Simulation summary

compound & space group & functional & remark & result & experimental value \\
\hline
monoclinic CaNdMnTiO$_{6}$(0 1 0) surface & Pc, monoclinic & band alignment (HSE06, as a correction to r2SCAN) & the crystal distorts in a learned potential; 4f levels left out & barrier for electrons from InP by HSE06 0.10 eV; barrier for holes from InP by HSE06 0.43 eV; limiting barrier from InP by HSE06 at the most stable face 0.10 eV & - \\
tetragonal NiCr$_{2}$O$_{4}$ & I4$_{1}$md, tetragonal & r²SCAN & the magnetic order is undecided & net moment 0.00 μB/atom & NiCr2O4 (spinel): saturation moment per atom = 0.0471 μB (4.2 K, at 10 kOe) \\
orthorhombic VAlB & Cmcm, orthorhombic & r²SCAN & - & density 4.53 g/cm³; energy above competing phases 45 meV/atom; cohesive energy 5.40 eV/atom; states at Fermi level 0.52 per eV per atom & - \\
tetragonal Cu$_{16}$InB$_{15}$Se$_{32}$ & I$\bar{4}$, tetragonal & r2SCANh & - & net moment 0.00 μB/atom & - \\